Simulation summary

HISS+SOC run on Ti4NiAg intermetallic [Cmmm] finished: mean atomic volume = 15.7 A^3/atom
r2SCAN run on KScTe2 (potassium scandium telluride) [P63/mmc] finished: mean atomic volume = 32.7 A^3/atom